Formula; Space group; System; Theory; Remark; Result
CH3NH2/NiAl(100) (Al-terminated); -; -; rev-vdW-DF2; -; "shortest adsorbate-to-substrate N–Al bond distance 2.04 angstrom; intramolecular C–H bond length of the adsorbed species 1.10 angstrom; intramolecular C–N bond length of the adsorbed species 1.49 angstrom; intramolecular N–H bond length of the adsorbed species 1.03 angstrom"
CuAu-I ordered GaInAs2; #115; interstitial platinum (Pt_i) diffusion, an ordered alloy, path: the lowest for long-range travel, charge 0; DFT (r2SCAN); "a rival form or path lies close; not checked against measurements"; "lowest eigenvalue of the saddle-point elastic dipole tensor relative to the orientation-averaged ground state (positive for lattice expansion) -4.2 eV; middle eigenvalue of ΔP = P_saddle − ⟨P_ground state⟩, with ⟨ ⟩ the average over orientations (positive for lattice expansion) -0.4 eV; ΔP_max, largest principal elastic dipole of the transition state after subtracting the orientation-averaged ground-state dipole (positive for dilatation of the crystal) 3.7 eV"
alpha-aluminum oxide; -; zinc on the aluminum site next to germanium on the aluminum site, charge -1, spin 1/2, about C3 symmetry, nucleus: O with 2 Al at 1.83 Å, 1 Ge at 1.99 Å and 1 Zn at 2.22 Å, 1.99 Å from the atom with the most spin, mean of 3 alike; PBEsol on HSE06 geometries; this charge is never the stable one; "¹⁷O hyperfine coupling (Axx + Ayy + Azz)/3 -57.6 MHz; anisotropic ¹⁷O hyperfine coupling constant b (A∥ = a + 2b) -9.75 MHz; oxygen-17 quadrupole coupling constant (QCC) 2.89 MHz; Voronoi spin population of the atom 0.062 electrons"
β-Si3N4(0001) with 6.0 Si–H bonds and 6.0 NH groups per nm²; -; recoil ejection of SiH from the surface, kick along the outward normal to the group SiH as a whole, which has 3 Si-N bonds to the surface and whose Si lies 1.16 Å below the highest atom, 1.50 nm² cell at 0 K, one trajectory after a recoil of 19.9 eV, the departing fragment being the kicked atoms with any ligands that hung on them, less any that have broken away; r2SCAN molecular dynamics; may be off, as the trajectory didn't conserve energy well; "perpendicular kinetic energy of the ejecting fragment, t = 4.74 fs 17.46 eV; perpendicular kinetic energy of the ejecting fragment, t = 9.6 fs 13.16 eV; perpendicular kinetic energy of the ejecting fragment, t = 15.49 fs 8.66 eV; perpendicular kinetic energy of the ejecting fragment, t = 23.19 fs 4.83 eV; perpendicular kinetic energy of the ejecting fragment, t = 34.41 fs 1.48 eV; perpendicular kinetic energy of the ejecting fragment, t = 196.7 fs 0.44 eV"
TiO2 (titania); #141; anatase structure, in shear on (010) along [100], other stresses relaxed; DFT (r2SCAN); on a k-mesh that may miss the band edges; "calculated Eg at 0% strain in shear 2.56 eV; calculated Eg at 1.4% strain in shear 2.55 eV; calculated Eg at 3.5% strain in shear 2.52 eV; calculated Eg at 7% strain in shear 2.48 eV; calculated Eg at 10.5% strain in shear 2.43 eV; calculated Eg at 14% strain in shear 2.36 eV"
wurtzite AlN; P63mc; Be on Al's site next to a vacancy of N, charge +2, Cs symmetry; PBEsol at r2SCAN's lattice; -; ⟨d(Be–N)⟩ (defect Be, 3 neighbors, 72-site cell, 1 k-point) 1.698 angstrom
polar orthorhombic (Pca21) Hf0.5Zr0.5O2 with Lu on 6.25% of the cation sites and compensating vacancies on 1.56% of the O sites; -; (001) film at 0% biaxial strain, one quasi-random Hf15Zr15Lu2O63 cell, uniform polarization reversal through the tetragonal structure; DFT (LDA); "the same calculation in r2SCAN+rVV10 missed its lab check; real films switch at far lower fields"; "intrinsic coercive field for forward switching, from the steepest slope of the energy path 10.4 MV/cm; intrinsic coercive field from the maximum slope of the switching path, backward 8.8 MV/cm"
a free-standing (111) film of 6 cation layers cut from cubic (fluorite, Fm-3m) CeO2; -; 1×2 cell, bare, doped with 1 Zr for Ce per 102 Å² cell, dopants in the second cation layer; LDA on r2SCAN+rVV10 geometries; not checked against measurements; "solution energy (taking up monoclinic ZrO2 and giving off fluorite CeO2) 0.596 eV per Zr; doping-induced change in the vacuum level difference (dopant-side surface minus opposite surface) 0.00 eV"